Q: What does LAK on r²SCAN geometries give for an O atom (bonded to 3 In; 3.89 Å from the defect) at an O vacancy (charge 0; the missing O was bonded to 3 In and 1 Ga; nearest metals In at 1.8 Å, In at 2.0 Å, Ga at 2.1 Å, In at 2.7 Å and Ga at 3.7 Å) in In-Ga-O in the amorphous phase (In:Ga at. ratio 3:1) (remark: such values missed their lab check; a learned potential made the glass; it may ionize in a larger cell)?
A: The C_Q(¹⁷O) is 4.42 MHz.